GGA-PBEsol gives the band of the torsion of OH bonded to Si (one mode per cell) at the reacting site after the step O-H* + Mo(NtBu)2(NMe2)2 → O-Mo(NtBu)2(NMe2)* + HNMe2 on alpha-cristobalite SiO₂ (101) surface carrying 4.9 × 10¹⁴ single silanols/cm² (1.6 nm² cell) (remark: not checked against measurements; the product may have lower forms; rough, from few k-points) an infrared intensity (per cell, summed over both in-plane directions) of 2.4 km/mol.